1. amorphous SiO2 with 4.1 OH/nm², AlCl3 adsorbed, 1.45 nm² cell: transition-state theory on r2SCAN+rVV10 (remark: not checked against measurements; one patch of a glass that a learned potential made; the reference surface relaxed to a lower form; the slab has a lower form) Arrhenius E_a for molecular desorption at 250 °C 1.80 eV, log10 of the prefactor of molecular desorption in s⁻¹ at 250 °C 17.2, log10 of the rate coefficient for molecular desorption in s⁻¹ at 150 °C -4.3, log10 of the rate coefficient for molecular desorption in s⁻¹ at 250 °C -0.2, log10 of the rate coefficient for molecular desorption in s⁻¹ at 350 °C 2.6, log10 of the rate coefficient for molecular desorption in s⁻¹ at 450 °C 4.6